{"compound": "Mg2SnSiP4", "space_group": "I-4", "system": "p-type transport", "method": "r2SCAN+SOC", "Seebeck coefficient (1e+18 cm⁻³ doping, 300 K) [uV/K]": 600, "Seebeck coefficient (1e+19 cm⁻³ doping, 300 K) [uV/K]": 405, "Seebeck coefficient (1e+20 cm⁻³ doping, 300 K) [uV/K]": 226, "Seebeck coefficient (1e+21 cm⁻³ doping, 300 K) [uV/K]": 96}
{"compound": "BaCaMgAsP", "space_group": "Cmc21", "system": "electrons in the conduction band", "method": "r2SCAN+SOC", "Seebeck coefficient (1e+18 cm⁻³ doping, 300 K) [uV/K]": -401, "Seebeck coefficient (1e+19 cm⁻³ doping, 300 K) [uV/K]": -211, "Seebeck coefficient (1e+20 cm⁻³ doping, 300 K) [uV/K]": -69, "Seebeck coefficient (1e+21 cm⁻³ doping, 300 K) [uV/K]": -34}
{"compound": "AgAuF4 (silver tetrafluoroaurate)", "space_group": "I4/mcm", "system": "p-type transport", "method": "HSE06+SOC", "remark": "The holes are so heavy that they may hop rather than move in bands, which the calculation assumes", "Seebeck coefficient (1e+18 cm⁻³ doping, 300 K) [uV/K]": 759, "Seebeck coefficient (1e+19 cm⁻³ doping, 300 K) [uV/K]": 561, "Seebeck coefficient (1e+20 cm⁻³ doping, 300 K) [uV/K]": 364, "Seebeck coefficient (1e+21 cm⁻³ doping, 300 K) [uV/K]": 176}
{"compound": "Sr3Lu2O6", "space_group": "I4/mmm", "system": "electrons in the conduction band", "method": "r2SCAN+SOC", "Seebeck coefficient (1e+18 cm⁻³ doping, 300 K) [uV/K]": -384, "Seebeck coefficient (1e+19 cm⁻³ doping, 300 K) [uV/K]": -196, "Seebeck coefficient (1e+20 cm⁻³ doping, 300 K) [uV/K]": -85, "Seebeck coefficient (1e+21 cm⁻³ doping, 300 K) [uV/K]": -33}
{"compound": "Mg2Cd2Te3Se", "space_group": "C2", "system": "electrons in the conduction band", "method": "HSE06+SOC", "Seebeck coefficient (1e+18 cm⁻³ doping, 300 K) [uV/K]": -262, "Seebeck coefficient (1e+19 cm⁻³ doping, 300 K) [uV/K]": -100, "Seebeck coefficient (1e+20 cm⁻³ doping, 300 K) [uV/K]": -26}
{"compound": "HgBeTe2", "space_group": "I-42d", "system": "electrons in the conduction band", "method": "r2SCAN+SOC", "Seebeck coefficient (1e+18 cm⁻³ doping, 300 K) [uV/K]": -507, "Seebeck coefficient (1e+19 cm⁻³ doping, 300 K) [uV/K]": -312, "Seebeck coefficient (1e+20 cm⁻³ doping, 300 K) [uV/K]": -139, "Seebeck coefficient (1e+21 cm⁻³ doping, 300 K) [uV/K]": -40}
{"compound": "BaSrHfSnO6", "space_group": "F-43m", "system": "p-type transport", "method": "r2SCAN+SOC", "Seebeck coefficient (1e+18 cm⁻³ doping, 300 K) [uV/K]": 733, "Seebeck coefficient (1e+19 cm⁻³ doping, 300 K) [uV/K]": 535, "Seebeck coefficient (1e+20 cm⁻³ doping, 300 K) [uV/K]": 339, "Seebeck coefficient (1e+21 cm⁻³ doping, 300 K) [uV/K]": 155}
{"compound": "HP-bismuth oxide", "system": "p-type transport", "method": "r2SCAN+SOC", "Seebeck coefficient (1e+18 cm⁻³ doping, 300 K) [uV/K]": 626, "Seebeck coefficient (1e+19 cm⁻³ doping, 300 K) [uV/K]": 429, "Seebeck coefficient (1e+20 cm⁻³ doping, 300 K) [uV/K]": 242, "Seebeck coefficient (1e+21 cm⁻³ doping, 300 K) [uV/K]": 89}